Simulation summary

With PET-OMat-S (machine-learned potential), we obtain for TaNbRu5Ir in Pmm2 a lowest zone-center optical phonon frequency (negative if imaginary) of 102.1 cm^-1. Calculations on wurtzite ZnO in P63mc with DFT (LDA) yield a lowest zone-center optical phonon frequency (negative if imaginary) of 94.61 cm^-1. Calculations on InAlPSb in #156 ((11-20)-plane biaxial strain: +2.25%, cell clamped out of plane) with DFT-PBEsol yield a lowest zone-center optical phonon frequency (negative if imaginary) of 49.50 cm^-1. With r2SCAN+rVV10, we obtain for ZrHf2SSe5 in #156 ([0001] axis strained uniaxially by -0.5%) a lowest zone-center optical phonon frequency (negative if imaginary) of 18.95 cm^-1. Calculations on SrBi2O6 in #162 (+3% [0001] uniaxial strain, lateral dimensions fixed) with DFT-PBEsol yield a lowest zone-center optical phonon frequency (negative if imaginary) of 82.02 cm^-1, a ⟨ε_∞⟩ of 4.411 and a long-wavelength refractive index n_∞ averaged over polarisation directions of 2.100. Calculations on LaFeSi in #129 ([001] axis strained uniaxially by -4.5%) with DFT-PBEsol yield a lowest zone-center optical phonon frequency (negative if imaginary) of 98.46 cm^-1. Calculations on In2PAs in R3m with PET-OMAD-S (machine-learned potential) yield a lowest zone-center optical phonon frequency (negative if imaginary) of 47.39 cm^-1. With SevenNet-0 (machine-learned potential), we obtain for InGa2As3 in #44 ([001] axis strained uniaxially by +1.5%) a lowest zone-center optical phonon frequency (negative if imaginary) of 63.69 cm^-1. With AM05, we obtain for HfZrO4 in #115 a lowest zone-center optical phonon frequency (negative if imaginary) of 87.54 cm^-1. With SevenNet-0 (machine-learned potential), we obtain for LuAg2NiO4 in #12 a lowest zone-center optical phonon frequency (negative if imaginary) of 46.30 cm^-1. With MACE-MPA-0 (machine-learned potential), we obtain for TaOTe in #65 a lowest zone-center optical phonon frequency (negative if imaginary) of -116.5 cm^-1. With DFT-PBE, we obtain for LiBr in #186 (same cell size and shape as LiCl) a lowest zone-center optical phonon frequency (negative if imaginary) of 37.06 cm^-1.